Calculated properties

1. Li2TaNbO6 in R3, -3% uniaxial deformation along [0001], cell otherwise fixed: GGA-PBEsol E_strained − E_unstrained 8.330 meV/atom, uniaxial stress (+ tensile, − compressive) -8.024 GPa
2. Li2VSe2 in P-4m2, +6.75% shear strain between [001] and [100]: SevenNet-l3i5 (machine-learned potential) E_strained − E_unstrained 3.830 meV/atom, shearing stress (τ) 0.871 GPa
3. zinc-blende ZnS, -1% strain applied along the [111] axis: Stillinger-Weber (force field) E_strained − E_unstrained 0.416 meV/atom, uniaxial stress (+ tensile, − compressive) -0.553 GPa
4. Mo4S3Se4Te in Pm, +0.5% strain applied along the [010] axis: PBE+D3(BJ) E_strained − E_unstrained 0.231 meV/atom, uniaxial stress (+ tensile, − compressive) 0.889 GPa
5. γ-InSe in R3m, +1% isotropic strain within the (0001) plane: PBE+D3(BJ) E_strained − E_unstrained 1.321 meV/atom, half-trace of the in-plane stress tensor (compression negative) 0.717 GPa
6. SnOS in P213, +3% uniaxial strain along [110], other dimensions held: rev-vdW-DF2 (remark: doubtful: it includes the strain energy of another functional's geometry) E_strained − E_unstrained 10.71 meV/atom
7. 14H-SiC in P3m1, -1.5% isotropic strain within the (10-10) plane: GFN1-xTB (tight binding) E_strained − E_unstrained 7.363 meV/atom, half-trace of the in-plane stress tensor (compression negative) -7.073 GPa
8. Nb2WCN2 in P3m1, +1.6% strain applied along the [0001] axis: SevenNet-0 (machine-learned potential) E_strained − E_unstrained 3.971 meV/atom, uniaxial stress (+ tensile, − compressive) 7.231 GPa
9. YbMn2Sb2 in P-3m1, -1% isotropic strain within the (0001) plane: SevenNet-l3i5 (machine-learned potential) E_strained − E_unstrained 0.586 meV/atom, half-trace of the in-plane stress tensor (compression negative) -0.358 GPa
10. trigonal Se in P3221, +1% isotropic strain within the (0001) plane: r²SCAN+rVV10 E_strained − E_unstrained 0.157 meV/atom, half-trace of the in-plane stress tensor (compression negative) 0.204 GPa
11. tetragonal SrRuO3 in I4/mcm, biaxially strained by +1.5% in the (110) plane, cell otherwise fixed: r²SCAN (remark: doubtful) E_strained − E_unstrained 7.093 meV/atom
12. BiIn3O6 in R3, +1% isotropic strain within the (11-20) plane: MACE-MPA-0 (machine-learned potential) E_strained − E_unstrained 1.534 meV/atom, half-trace of the in-plane stress tensor (compression negative) 1.728 GPa
13. 3R-GaSe, biaxially strained by +2% in the (0001) plane, cell otherwise fixed: optB88-vdW E_strained − E_unstrained 7.050 meV/atom, half-trace of the in-plane stress tensor (compression negative) 2.012 GPa
14. Co4Hf4Si7 in I4/mmm, +2% uniaxial strain along [001], other dimensions held: GGA-PBEsol (remark: doubtful) E_strained − E_unstrained 6.123 meV/atom
15. SnSiC2 in P-4m2, +3% biaxial strain in the (110) plane, other dimensions held: MACE-MPA-0 (machine-learned potential) E_strained − E_unstrained 25.09 meV/atom, half-trace of the in-plane stress tensor (compression negative) 9.454 GPa
16. CoAl in R-3m, +1% isotropic strain within the (0001) plane: MEAM (force field) (remark: doubtful: it relaxed to a cell whose proportions differ from the given one's by over 8%) E_strained − E_unstrained 1.316 meV/atom, half-trace of the in-plane stress tensor (compression negative) 1.653 GPa
17. Zr2GeSiO8 in I-4, -2.4% uniaxial strain along [001]: GGA-PBEsol E_strained − E_unstrained 5.319 meV/atom, uniaxial stress (+ tensile, − compressive) -6.854 GPa
18. NiCu3 in Pmmm, -3.6% biaxial strain in the (001) plane, other dimensions held: MACE-MPA-0 (machine-learned potential) E_strained − E_unstrained 35.75 meV/atom, half-trace of the in-plane stress tensor (compression negative) -15.18 GPa
19. Sc6InN7 in R-3m, +1.5% isotropic strain within the (0001) plane: MACE-MPA-0 (machine-learned potential) E_strained − E_unstrained 7.319 meV/atom, half-trace of the in-plane stress tensor (compression negative) 6.501 GPa
20. CaZnO2 in P3m1, +2% isotropic strain within the (0001) plane: rigid-ion Morse (force field) E_strained − E_unstrained 6.568 meV/atom, half-trace of the in-plane stress tensor (compression negative) 4.538 GPa
21. o-HfO2 in Pca21, -2% isotropic strain within the (001) plane: PET-MAD-S 1.6 (machine-learned potential) E_strained − E_unstrained 14.01 meV/atom, half-trace of the in-plane stress tensor (compression negative) -10.38 GPa
22. Hg2ClI in I4mm, +1% strain applied along the [110] axis: SevenNet-0+D3(BJ) (machine-learned potential) E_strained − E_unstrained 0.242 meV/atom, uniaxial stress (+ tensile, − compressive) 0.242 GPa
23. half-Heusler ScNiBi in F-43m, biaxially strained by -2.4% in the (001) plane, cell otherwise fixed: SevenNet-0 (machine-learned potential) E_strained − E_unstrained 15.70 meV/atom, half-trace of the in-plane stress tensor (compression negative) -5.564 GPa
24. In4Te2SeS in P3m1, -1.5% isotropic strain within the (0001) plane: PET-MAD-S 1.6+D3(BJ) (machine-learned potential) E_strained − E_unstrained 3.444 meV/atom, half-trace of the in-plane stress tensor (compression negative) -1.193 GPa
25. Fe2Co3Pt in Cmmm, biaxially strained by +1.6% in the (100) plane, cell otherwise fixed: EAM (force field) E_strained − E_unstrained 8.943 meV/atom, half-trace of the in-plane stress tensor (compression negative) 7.497 GPa
26. PbSnSSe in P4/mmm, +2% uniaxial deformation along [110], cell otherwise fixed: PET-OMat-S (machine-learned potential) E_strained − E_unstrained 3.651 meV/atom, uniaxial stress (+ tensile, − compressive) 2.064 GPa
27. Ba2HfZrO6 in P4/mmm, biaxially strained by -2.4% in the (110) plane, cell otherwise fixed: PET-MAD-S 1.6 (machine-learned potential) E_strained − E_unstrained 21.52 meV/atom, half-trace of the in-plane stress tensor (compression negative) -10.37 GPa
28. GaAl2Sb3 in Imm2, +2.25% uniaxial strain along [010], other dimensions held: MACE-MPA-0 (machine-learned potential) E_strained − E_unstrained 4.171 meV/atom, uniaxial stress (+ tensile, − compressive) 1.945 GPa
29. Si2CGe in Cm, +2% isotropic strain within the (001) plane: CHGNet 0.3.0 (machine-learned potential) E_strained − E_unstrained 5.834 meV/atom, half-trace of the in-plane stress tensor (compression negative) 3.125 GPa
30. Al4TeSe2S in P3m1, +1.5% biaxial strain in the (0001) plane, other dimensions held: PBE+D3(BJ) E_strained − E_unstrained 3.720 meV/atom, half-trace of the in-plane stress tensor (compression negative) 1.601 GPa
31. InGaAl2N4 in P3m1, +0.5% strain applied along the [1-100] axis: PET-OMAD-S (machine-learned potential) E_strained − E_unstrained 0.201 meV/atom, uniaxial stress (+ tensile, − compressive) 1.135 GPa
32. calcite-type ScBO3, +3.6% shear deformation between [0001] and [1-100]: PET-OMat-S (machine-learned potential) E_strained − E_unstrained 2.791 meV/atom, shearing stress (τ) 2.476 GPa